First-principles data

- Bi2SiO5 in Cmc21: DD-r2SCANH with spin-orbit coupling excess of the smallest direct bandgap over the fundamental bandgap at the DD-r2SCANH level 0.07 eV